Computed values

[GGA-PBEsol] Y3Sn6N11 [P4bm]: density = 5.892 g/cm³, mean distance to the nearest neighbour = 2.085 Å, lattice constant a = 10.74 Å, lattice constant c = 5.533 Å, mean distance from the Sn site to its 4 nearest neighbours = 2.051 Å
[SevenNet-l3i5 (machine-learned potential)] KScTi2O6 [Amm2] (remark: without LO-TO splitting): highest zone-center phonon = 762 cm-1
[PET-OMat-S (machine-learned potential)] SrVSb2 [I4/mmm] (remark: not the ground state): volume = 27 Å³/atom
[GGA-PBE] AuCoSe2 [Amm2]: magnetic moment = 0.5 μB/atom
[SevenNet-0 (machine-learned potential)] Ag2CuSn [Pmn21], 15 GPa: volume = 16 Å³/atom
[PET-OMat-S (machine-learned potential)] TiWCu4 [F-43m]: shear modulus (Hill average) = 61.93 GPa, Young's modulus (Hill average) = 164.6 GPa, elastic constant C11 = 249.2 GPa, elastic constant C12 = 116.4 GPa, elastic constant C44 = 59.13 GPa, Poisson's ratio (Hill average) = 0.329
[GGA-PBEsol] lonsdaleite (C) [P63/mmc] (remark: without LO-TO splitting): highest zone-center phonon = 1312 cm-1 [experiment: C (diamond, Fd-3m): highest zone-centre phonon 1332 cm⁻¹ (single crystal, Raman)]
[LAK] Pt4GeV [P-6m2], ε_biax = +1.2% in the (0001) plane: spin polarisation near the Fermi level = 45.16 %, largest spin moment on one atom = 1.626 μB
[GGA-PBEsol] Cs2SrV4O12 [P4/mmm], 3 GPa: lowest optical phonon at the zone centre (negative if imaginary) = -47.50 cm⁻¹, mean electronic relative permittivity = 3.443, long-wavelength refractive index (mean over directions) = 1.856, birefringence (extraordinary less ordinary index) = -0.029
[optB88-vdW] TiCl4 [C2/c]: formation energy = -1.9 eV/atom
[GGA-PBEsol] In3Ga2AlN6 [P3m1], uniaxially strained by +3% along [11-20]: lattice constant a = 3.342 Å, lattice constant c = 16.31 Å, density = 6.140 g/cm³, mean distance to the nearest neighbour = 2.007 Å, shortest distance from Ga to its first shell of neighbours = 1.930 Å, longest distance from Ga to its first shell of neighbours = 2.044 Å
[optB88-vdW] NbSiC2 [P3m1], P3m1 chemical order, 12% hetero-pairs (remark: doubtful: it includes the strain energy of another functional's geometry): formation energy = -0.1 eV/atom
[GGA-PBEsol] CuAu-I GaAlAs2: theoretical band gap = 0.8 eV
[PET-MAD-S 1.6 (machine-learned potential)] YGaN2 [R-3m] (remark: without LO-TO splitting): highest zone-center phonon = 626 cm-1
[GGA-PBE] YCo2Si [P63/mmc]: largest spin moment on one atom = 0.000 μB
[optB88-vdW] CuAu-ordered AgInSe2: lowest optical phonon at the zone centre (negative if imaginary) = 25.78 cm⁻¹